PET-OMAD-S (machine-learned potential) run on monoclinic SnPbGe3Si3 in Pm, (001)-plane biaxial strain: -1% finished: lowest optical phonon at the zone centre (negative if imaginary) = 38.15 cm⁻¹
HSE06 hybrid DFT run on orthorhombic Rb3AuCl2 in Immm finished: calculated smallest direct gap = 3.843 eV
HSE06 hybrid DFT run on tetragonal YGaV2O8 in I-4, in the YScV2O8 lattice finished: calculated band gap = 3.2 eV
r²SCAN+rVV10 run on GeSiC2 in P-6m2, +1% uniaxial strain along [11-20], other dimensions held finished: calculated band gap = 1.7 eV
B3LYP run on tetragonal Cs2PbCl2At2 in I4/mmm, under uniaxial strain of -1% in the [110] direction finished: calculated smallest direct gap = 3.485 eV
HSE06 hybrid DFT run on trigonal SbGa3P2As2 in P3m1, at 4 GPa finished: calculated band gap = 0.0 eV
r2SCAN meta-GGA run on rhombohedral NiZrO3 in R-3, +1.5% biaxial strain parallel to (10-10), zero out-of-plane strain finished: lowest optical phonon at the zone centre (negative if imaginary) = 160.6 cm⁻¹
GAM run on monoclinic PbSnSSe in P2/m finished: bulk modulus = 42 GPa